First-principles data

LAK on r2SCAN geometries predicts that a Zn atom (bonded to 5 O and 1 H; to 4 O without the defect; 1.91 Å from the defect) at interstitial H (charge -1; as H on metal; nearest metals Zn at 1.6 Å, Zn at 1.9 Å, Ga at 2.5 Å, Zn at 2.6 Å and Ga at 3.0 Å) in amorphous InGaZnO_x (In/Ga/Zn molar ratio 1/1/2) (remark: such values missed their lab check; a learned potential made the glass; usually not the lowest form at this charge; the sign means little, as η is near 1) has a C_Q(⁶⁷Zn) of 10.0 MHz.
r2SCAN predicts that a Zn atom (bonded to 6 O; 3.24 Å from the defect) at an O vacancy holding one H (charge +1; as H on metal; the missing O was bonded to 1 In and 2 Ga; nearest metals Ga at 1.7 Å, Ga at 2.2 Å, In at 2.3 Å, In at 3.0 Å and Zn at 3.4 Å) in amorphous InGaZnO_x (In/Ga/Zn molar ratio 2/1/1) (remark: such values missed their lab check; a learned potential made the glass) has a C_Q(⁶⁷Zn) of 8.8 MHz and a quadrupolar asymmetry of 0.74.